1. tetragonal SnCdPb2Te4 (P4mm), biaxial ε∥ = -2.4%, (110) plane: optPBE-vdW average DOS within approximately ±0.2 eV of the Fermi level 0.112 states/eV per atom, strain-induced change in total energy 14.23 meV per atom, ⟨σ∥⟩ (tension positive) -2.948 GPa